Computed values

1. Br$_2$ClF$_4$IRb$_4$ (Amm2): DFT-r2SCAN mean atomic volume 27 Å³/atom
2. HOScSe (P2$_1$/m): DFT-r2SCAN static dielectric constant 16